Computed values

We ran r2SCAN on CuW2N3 in P-6m2 and found that its net magnetic moment μ is 0.0 Bohr magnetons per atom.

When tetragonal AlGeTaO6 in P42nm is calculated with r2SCAN, the net magnetic moment μ is 0.0 Bohr magnetons per atom.

When tetragonal Hg2SiSe4 in I-42m is calculated with r2SCAN+rVV10, the net magnetic moment μ is 0.0 Bohr magnetons per atom.

We ran r2SCAN on orthorhombic GaZn2SbSe2 in Imm2 and found that its net magnetic moment μ is 0.0 Bohr magnetons per atom.

We ran r2SCAN on monoclinic Pb2In4Hg2Mn in C2/m and found that its net magnetic moment μ is 0.0 Bohr magnetons per atom.

When hexagonal ordered K0.25Na0.75Si2 in P6/mmm is calculated with r2SCAN, the net magnetic moment μ is 0.0 Bohr magnetons per atom.

We ran r2SCAN on triclinic Al4Na2O7 in P-1 and found that its net magnetic moment μ is 0.0 Bohr magnetons per atom.

We ran r2SCAN on monoclinic Be10Mn4SrAs10 in C2/m and found that its net magnetic moment μ is 0.0 Bohr magnetons per atom.

When orthorhombic ScBa3N3 in Pnma is calculated with r2SCAN, the net magnetic moment μ is 0.0 Bohr magnetons per atom.

We ran r2SCAN on orthorhombic TaCuAgRbTe4 in Ama2 and found that its net magnetic moment μ is 0.0 Bohr magnetons per atom.

We ran HSE06 on Cu2ZnGeTe4 in Pc and found that its net magnetic moment μ is 0.0 Bohr magnetons per atom.

When orthorhombic Ga2CdGeAs4 in Pmn21 is calculated with r2SCAN+rVV10, the net magnetic moment μ is 0.0 Bohr magnetons per atom.

When NaCa3Gd4Ti3Ta4NbO28 in P2/m is calculated with r2SCAN, the net magnetic moment μ is 0.0 Bohr magnetons per atom.

When rhombohedral Ti6ScC3 in R-3m is calculated with r2SCAN, the net magnetic moment μ is 0.0 Bohr magnetons per atom.

We ran r2SCAN on tetragonal W2TaSi5 in P4/mmm and found that its net magnetic moment μ is 0.0 Bohr magnetons per atom.

We ran r2SCAN on hexagonal AlLiB4 in P6/mmm and found that its net magnetic moment μ is 0.0 Bohr magnetons per atom.